We ran PBEsol on Si: silicon with 1 B, 1 O and 1 H added, and 2 Si removed, structure 7efd51 and found that its energy difference ΔE with respect to the starting configuration is -0.40 eV.